[HSE06 hybrid DFT] interstitial O near the interface of orthorhombic Hf0.5Zr0.5O2(100) on amorphous SiO2, 5.6 Å into the orthorhombic Hf0.5Zr0.5O2 from interface 2, bonded to 2 Hf + 1 O at charge 0, bonded to 2 Hf + 1 Zr at charge -2 (remark: one site in one model): total spin moment in charge state -1 = 1 μ_B, nearest-neighbor distance of the O atom, to Hf, charge state -1 = 2.055 angstrom, IAO atomic charge of O for the defect in charge state -1 = -0.62 e, Hirshfeld spin moment of the O atom carrying the most spin, charge state -1 = 0.47 μ_B
[HSE06 hybrid DFT] C dangling bond (backed by three Si, a C adatom over a second-layer C) with added NH2 near the interface of SiO2 on the polar faces of 4H-SiC, 0.4 Å deep in amorphous SiO2 measured from interface 1, SiO2 on the (0001) Si face of 4H-SiC (remark: one site in one model; its depth differs with its charge): total spin moment in charge state 0 = 0.00 μ_B